DFT results

[r2SCAN] γ′-Pt₃Al, point defect Mo_Al, 1/8 substitution: unit cell dimension a = 3.899 Å, mean distance between the dopant and its 12 nearest neighbours = 2.737 Å, ΔV/V (per-atom volumes) = 0.623 %